A pair made of a Fe-for-Ga substitution and a Mg-for-Ga substitution in hexagonal GaN (charge -1, spin 5/2, about Cs symmetry, nucleus: N with 2 Ga at 1.91 Å, 1 Fe at 1.92 Å and 1 Mg at 2.04 Å, 1.92 Å from the atom with the most spin) was studied in PBEsol on HSE06 geometries, where its ¹⁴N isotropic hyperfine coupling constant equals 4.46 MHz, its ¹⁴N anisotropic hyperfine constant b (A∥ = a + 2b) equals 0.76 MHz, its ¹⁴N quadrupole coupling constant e²qQ/h equals -1.35 MHz and its spin density integrated over the atom's Voronoi cell equals 0.260 electrons.

Within hybrid DFT (HSE06), N on C's site next to Sn on C's site in C [Fd-3m] (in its lowest form at each charge) is found to have a Fermi level above EV at which the stable charge state changes between +1 and 0, for a hydrostatic volume change of -1.5% of 3.637 eV, a Fermi level above EV at which the stable charge state changes between +1 and 0, for a hydrostatic volume change of +1.5% of 3.484 eV, a (+1/0) transition level above the valence band maximum under -2% biaxial (001) in-plane strain, for the lowest-energy orientation of 3.258 eV, a (+1/0) transition level above the valence band maximum under +2% biaxial (001) in-plane strain, for the lowest-energy orientation of 2.966 eV, an ε(+1/0) − E_VBM for the lowest-energy orientation under [110] uniaxial stress at -1% strain of 3.462 eV and an ε(+1/0) − E_VBM for the lowest-energy orientation under [110] uniaxial stress at +1% strain of 3.345 eV.

Within r2SCAN+rVV10, a single Sb adatom at an A step (with a square microfacet) of Hf(0001) (remark: the slab's magnetism may be an artefact) is found to have an E_step − E_terrace (adatom at the lower step edge) of -0.706 eV.

A pair made of a Be-for-Al substitution and a Mg-for-Al substitution in 2H-AlN (charge 0, spin 1, about C1 symmetry, nucleus: Al with 4 N at 1.87 to 1.92 Å, 3.79 Å from the atom with the most spin) was studied in DD-PBE0 on HSE06 geometries (remark: the isotropic part lacks core polarization), where its isotropic ²⁷Al HFCC equals -13.3 MHz and its b(²⁷Al) = (A∥ − A_iso)/2 equals 1.10 MHz.